DFT results

With r2SCAN ΔSCF on r2SCAN+rVV10 geometries, we obtain for a surface Ir atom (bonded to 9 Ir, and to C of the adsorbate; 1.1 Å below the adsorbate-free surface's top heavy atom) beside intact adsorbed hexafluorobutadiene on 0.25 ML O(fcc)/Ir(111)-(2×2) (areal coverage of 0.98 per square nanometer) (remark: its lab check passed, but had no case like this; at best metastable, as a reacted form is lower; a bond of the surface opens) a core-level Ir 4f7/2 binding energy (from the Fermi level, calibrated to one measured line) of 60.44 eV, a core-level Ir 4f7/2 binding-energy shift (relative to the substrate's own line) of -0.37 eV, an initial-state part of the Ir 4f7/2 shift (relative to the substrate's own line) of -0.56 eV and a final-state (screening) part of the Ir 4f7/2 shift (relative to the substrate's own line) of 0.19 eV.